First-principles data

harmonic transition-state theory on RPBE//rev-vdW-DF2 gives the reaction Hf(HCl)Cp(NH)Cl* → HfCp(NH)Cl* + HCl* on Hf/N-terminated HfN(100) (remark: only an estimate, as no saddle converged; a reactant or product has no intact minimum) a log10 of the forward rate coefficient in s⁻¹ at 200 °C of 12.6, a log10 of the forward rate coefficient in s⁻¹ at 300 °C of 12.5 and a log10 of the forward rate coefficient in s⁻¹ at 400 °C of 12.5.
r2SCAN-D4//ωB97X-D3(BJ) (ωB97X-V for some structures) predicts that the product complex of the gas-phase oxygen transfer Ru(cymene) + N2O → RuO(cymene) + N2 (triplet; cymene: p-cymene) (remark: not checked against measurements) has a H_rel (298 K, separated reactants as zero) of -338.7 kJ/mol.
HSE06 on r2SCAN+rVV10 geometries gives 2H-MoSe2 (P63/mmc) with W on 4.17% of the Mo sites (6.7×10²⁰ cm⁻³) (bulk layered crystal, periodic array of neutral dopants, at the undoped r2SCAN+rVV10 lattice, no spin-orbit coupling) (remark: this method missed its lab check) a computed change in the gap between the host-like VBM and CBM on doping of 0.004 eV.
HSE06 predicts that Zn replacing Al next to a missing Al atom in AlN (charge 0, spin 1, about Cs symmetry, nucleus: Zn with 4 N at 1.98 to 2.04 Å, part of the defect, 3.16 Å from the atom with the most spin) (remark: the ground state is unsure; may be spin-contaminated; the isotropic part lacks core polarization) has an a_iso(⁶⁷Zn) of 10.2 MHz and a Zn-67 anisotropic HFCC A_dip (A∥ = A_iso + 2A_dip) of 1.09 MHz.
LC-ωPBE-D3(BJ)/SMD//B3LYP-D4 with no outer waters predicts that the aqueous conversion of [Y(C2H4NO2)(OH)(H2O)5]⁺ (dodecahedral, singlet, ligand bound by 1 amine N and 1 carboxyl O) to [Y(C2H4NO2)(OH)(H2O)6]⁺ (square antiprismatic, singlet, ligand bound by 1 carboxyl O) (balanced by liquid water; ligand, in any protonation state: glycinate) (remark: not checked against measurements) has a Gibbs energy change under standard-state conditions at 25 °C of 22.8 kJ/mol.
r2SCAN gives Sc replacing Si next to a missing Si atom in 4H-SiC (both on k sites of Si, spin moment 1 μB in charge state 0 and 2 μB in charge state -1) (remark: the same atoms are lower as another defect; the spin is unsure; may be a broken-symmetry spin state; from an extrapolated curve; such barriers missed their lab check, and real ones can be far lower) a hole capture barrier E_b (classical, CCD, initial charge state q = -1) of 0.10 eV.
rev-vdW-DF2//r2SCAN+rVV10 predicts that the reaction SiH(NMe2)3 → SiH(NMe2)2* + NMe2* (dissociative adsorption) on bare β-Si3N4(0001) (lateral cell size 1.50 nm²) (remark: not checked against measurements) has a pre-reaction adsorption energy (negative = energetically favorable) of -3.63 eV, a reaction energy ΔE (separated reactants → product) of -2.54 eV and a reaction energy referenced to the separated reactants, for the most favorable site found of -4.61 eV.
r2SCAN+rVV10 predicts that the reaction Sn* + 4 F* + 4 NH3(g) → Sn vacancy + Sn(NH2)4(g) + 4 HF(g) at a top Sn atom (originally bonded to 5 O and 1 F) on fluorinated rutile SnO2(110), with 9.3 F per nm² (1.29 nm² cell) (remark: this method missed its lab check on which materials etch; sensitive to the slab's thickness) has an overall reaction energy, normalised to the number of atoms removed of 8.23 eV.
PBEsol gives the band of the antisymmetric deformation of CH3 bonded to Si (6 modes per cell) at the reacting site before the step O-SiMe3* + MgCp2 → O-Mg(C5H5)* + Si(C5H5)Me3 (earlier: SiMe3(NMe2) binds at O-H and loses NMe2 as HNMe2) on α-cristobalite SiO2(101) surface with 4.9 single silanol groups per nm² (A_cell = 1.6 nm²) (remark: such values missed their lab check in r2SCAN+rVV10) a harmonic band position averaged over modes with intensities as weights of 1388 cm-1.
RPBE on r2SCAN geometries predicts that Na replacing Ta in Ta4N5 (space group I4/m) (chemical-potential range limited by precipitation of the pure elements or by vacancies forming spontaneously, without other compounds as competing phases) (remark: not checked against measurements) has a solution energy of Na under Ta-rich conditions, relative to bulk Na of 1.80 eV and a solution energy of Na under N-rich conditions, relative to bulk Na of 0.03 eV.
HSE06 predicts that In replacing Hf next to Cu in an interstitial position in monoclinic HfO2 (charge -1, spin 1/2, about C1 symmetry, nucleus: O with 1 Cu at 1.97 Å, 2 Hf at 2.07 to 2.12 Å and 1 In at 2.20 Å, 1.97 Å from the atom with the most spin) (remark: this charge is never the stable one) has a ¹⁷O A-tensor eigenvalue of smallest magnitude of -17.7 MHz, a ¹⁷O principal hyperfine coupling constant (middle by magnitude) of -18.1 MHz, a ¹⁷O HFC principal value A_ii (greatest in magnitude) of -56.6 MHz and a core-polarisation term of the isotropic ¹⁷O HFCC of 10.5 MHz.
LC-ωPBE-D3(BJ)/SMD//B3LYP-D4 predicts that OH⁻-induced Si–Si cleavage of SiH2(SiH3)-SiH3 in water (cluster model for Si) (no further explicit waters, etchant at 1 mol/L, associative path) (remark: this method missed its lab check; with so few waters the barrier may be far off) has a ΔG‡ at 25 °C (maximum rise in G from the reactants or any prior minimum) of 33.7 kJ/mol and a log10 of the pseudo-first-order Eyring rate constant per bond in s⁻¹ at 25 °C and 1 mol/L etchant of 6.9.
ωB97X-D3(BJ) predicts that the reaction of WF6 with CH3CH2OH to form W(CH3CH2O)F5 and HF in the gas phase has a Δ_rS(298 K, 1 bar) of 4.3 J/(mol K) and a zero-point energy correction to the reaction enthalpy of -6.1 kJ/mol.
r2SCAN gives Ge at the Ru(0001)/Ta-terminated WC-type TaN(0001) coincidence interface (solute in place of Ru, 3.3 Å away from the interface plane, areal density one solute per 1.01 nm², 16:13 cell matching, rotation angle 13.9°, TaN in-plane strains of 2.2% and 2.2%) (remark: not checked against measurements; an idealized interface, with no sites tried inside the TaN) an E_seg relative to a substitutional site in bulk Ru (negative if bound) of -0.38 eV.
r2SCAN predicts that an O atom (bonded to 3 In; 2.92 Å from the defect) at an O vacancy holding one H (charge +1; as H on metal; the missing O was bonded to 2 In and 1 Ga; nearest metals Ga at 2.0 Å, In at 2.1 Å, In at 2.2 Å, In at 3.4 Å and In at 3.6 Å) in amorphous In-Ga oxide (In:Ga = 2:1) (remark: such values missed their lab check; a learned potential made the glass; includes a lasting rearrangement of the glass) has an electric quadrupole coupling constant C_Q of the O-17 nucleus of 5.63 MHz and a η_Q of 0.26.
HSE06 predicts that Tc replacing Al in alpha-Al2O3 (charge -1, spin 1/2, about C3 symmetry, nucleus: Al with 6 O at 1.87 to 1.98 Å, 2.65 Å from the atom with the most spin) (remark: the isotropic part lacks core polarization) has an a_iso(²⁷Al) of -6.96 MHz and a b(²⁷Al) = (A_∥ − A_iso)/2 of 1.05 MHz.
r2SCAN+rVV10//rev-vdW-DF2 gives COOH(ads) → CO2(ads) + H(ads) on the Rh(100) surface (remark: not checked against measurements) a surface reaction energy ΔE, each adsorbate in its own cell of 0.01 eV.
one-shot HSE06 on r2SCAN+rVV10 orbitals and geometries predicts that an unsupported (110) nanosheet of 4 cation layers taken from the Pbcn polymorph of GeO2 (isostructural with α-PbO2) (2 adsorbed HF per face per 33 Å² surface unit cell, indices based on a 4.3 × 5.3 × 4.8 Å unit cell) (remark: this method missed its lab check; sensitive to the arrangement of H; the k-mesh can miss a band edge) has an average bulk-referenced IP of the two surfaces of 9.44 eV.
r2SCAN+rVV10 + harmonic transition-state theory on rescaled r2SCAN geometries and vibrations gives He_{i} migration in Ta2N (space group P-31m) (fastest in-plane direction within (001), 1 bar He, dilute limit, no compound formation) (remark: not checked against measurements; reaching this path from the most stable site may cost more) a log₁₀ of the permeability Φ (atoms m⁻¹ s⁻¹) at 100 °C of -52.2, a log₁₀ of the permeability Φ (atoms m⁻¹ s⁻¹) at 400 °C of -21.8 and a log₁₀ of the permeability Φ (atoms m⁻¹ s⁻¹) at 800 °C of -7.7.
HISS predicts that a Ga-site vacancy close to the HfO2/GaAs(110) interface (3.3 Å deep in GaAs at the lower interface 2, GaAs(110)/HfO2, 4 As neighbours) (remark: one site in one model; the defect moves or rebonds away from this site; includes a wider rearrangement of the stack; not converged with the cell's size; the same calculation in HSE06 missed its lab check) has an effective electron correlation energy, U_eff, of the defect in charge state +2 of -0.68 eV and an effective electron correlation energy, U_eff, of the defect in charge state +1 of 1.04 eV.
HSE06 ΔSCF on r2SCAN+rVV10 geometries gives an N atom (bonded to 2 C) of intact adsorbed pyridine on diamond(100)-2×1, clean, symmetric-dimer model (at a coverage of 0.99/nm²) (remark: less sure, as electrons probably drifted into a level that the hole pulls down) a binding energy E_b of the nitrogen 1s level with respect to the vacuum level of the surface without adsorbates (calibrated to one measured line) of 403.86 eV.
PBEsol on HSE06 geometries predicts that Cl on O's site next to interstitial O in monoclinic ZrO2 (space group P21/c) (charge -2, spin 1/2, on the O site with 3 Zr at a mean 2.09 Å, about C1 symmetry, nucleus: Cl with 4 Zr at 2.46 to 2.79 Å and 6 O at 2.52 to 2.81 Å, part of the defect, 2.48 Å from the atom with the most spin) has a C_Q(³⁵Cl) of 11.7 MHz and a local spin population from Voronoi analysis of 0.014 electrons.
HSE06 on r2SCAN geometries gives an O atom (bonded to 2 In and 1 Ga; 3.20 Å from the defect) at an O vacancy with one H 3.1 Å away (charge -1; as H on metal; the missing O was bonded to 4 In; the metals nearest to the vacant site are In at 1.7 Å, In at 1.9 Å, In at 2.2 Å, In at 3.1 Å and In at 3.7 Å) in amorphous In-Ga-Zn oxide (In:Ga:Zn = 10:1:1) (remark: such values missed their lab check; a learned potential made the glass; it may ionize in a larger cell; metals trap two of the electrons, and in HSE06 such forms are almost never as stable as charge +1) an electric quadrupole coupling constant C_Q of the O-17 nucleus of 3.53 MHz.
r2SCAN predicts that an O atom (bonded to 3 In and 1 Ga; 3.33 Å from the defect) at an O vacancy with one H 3.2 Å away (charge -1; as H on metal; the missing O was bonded to 3 In and 1 Ga; the metals nearest to the vacant site are Ga at 1.7 Å, In at 1.8 Å, In at 2.5 Å, Ga at 3.6 Å and Ga at 3.7 Å) in amorphous In-Ga-O with In:Ga = 1:1 (remark: not checked against measurements; a learned potential made the glass; metals trap two of the electrons, and in HSE06 such forms are almost never as stable as charge +1; without the cell's charged background, about 0.2 eV higher per unit of positive charge; with the core hole its sign may differ) has an O 1s binding energy shift in the initial-state approximation, relative to the O mean in the pristine film of 0.59 eV and a defect-induced initial-state shift in the O 1s binding energy of the same atom of 0.11 eV.
HSE06 at r2SCAN's lattice predicts that O replacing As next to H in an interstitial position in GaAs (charge +2, Cs symmetry, local vibrational mode: the 3rd highest of 5, a bend or wag of H across its bond to O) has a harmonic vibrational frequency (64-site supercell, single k-point) of 552 cm-1.
HSE06 gives Cr in an interstitial position in zinc-blende Si0.5Ge0.5 (an ordered alloy, charge +1, spin 5/2, about Td symmetry, nucleus: Cr with 4 Si at 2.51 Å and 6 Ge at 2.81 to 2.82 Å, part of the defect and with the most spin) a local spin population from Voronoi analysis of 4.096 electrons, a site-projected net spin of s character (PAW sphere) of 0.033 electrons, a p-orbital spin population in the atom's PAW sphere of 0.036 electrons and a d-orbital spin population in the atom's PAW sphere of 3.826 electrons.
RPBE//rev-vdW-DF2 predicts that the surface reaction CH3CHCH2N(CH3)CH3* → CH3N(CH3)CH2CHCH2* + H* over θ-CuAl2(101) (Al/Cu termination) has an E_a from the adsorbed reactant of 1.43 eV.
RPBE predicts that Zr diffusion along the coincidence interface of Ir(111) with O-terminated α-quartz SiO2(0001) (matched at 13:4 surface cells, rotated by 13.9°, SiO2 strained by -0.4% and -0.4%) (remark: the same calculation in r2SCAN missed its lab check; an idealized interface; metastable, as the host can rebuild around the defect; the defect probably lies lower away from the interface) has an excess energy of interstitial or interstitialcy Zr over the most favorable Zr state there of 0.86 eV.
r2SCAN+rVV10 predicts that a (0001) slab of HfS2 (space group P-3m1) (1T polytype, 17.6 Å slab relaxed in a 1×1 surface cell, cleaved between atomic planes 3.00 Å apart, S-terminated on both sides, surface S atom) has an outward displacement from the ideal bulk position of 0.00 Å, an in-plane displacement from the bulk position of 0.00 Å, a net Bader charge of -1.09 e and a shortest S-Hf interatomic distance of 2.54 Å.
PBEsol predicts that t-phase HfO2 (space group P42/nmc) with 12.5 cation% Al and 6.25 cation% W (fully relaxed, single Hf26Al4W2O64 SQS) (remark: not checked against measurements; the tetragonal cell is distorted, and is tetragonal only on average) has a mean electronic dielectric constant of 5.06.
ωB97M-V/SMD//B3LYP-D4 gives the aqueous oxidation of the Si-H bond of SiH2(GeH3)-H (a cluster model of SiGe) by peracetic acid with HF (3 further explicit waters, etchant at 1 mol/L, its parts already together, multistep oxidation) (remark: this method missed its lab check; the change with temperature is unreliable) a ΔG‡ at 80 °C (maximum rise in G from the reactants or any prior minimum) of 148.6 kJ/mol and a log10 of the Eyring rate constant per bond (s⁻¹) at 80 °C and 1 M preassociated etchant of -9.1.
binary-encounter-Bethe (BEB) theory on Hartree-Fock orbitals with an ωB97M-V threshold predicts that gaseous ZnMe(NSi2H6) (name: (disilylamido)(methyl)zinc) (remark: this method missed its lab check) has a maximum total electron ionization cross section σ_max of 15.4 Å².